[PBEsol] PbSnSSe (space group R3m, no. 160): total energy with respect to the P2/m-ordered phase = -10.36 meV/atom
[PBE] TaNbO5 (tantalum niobium oxide) (space group Pmmm, no. 47) (remark: doubtful: it includes the strain energy of another functional's geometry): total energy with respect to the P2/m-ordered phase = -0.107 meV/atom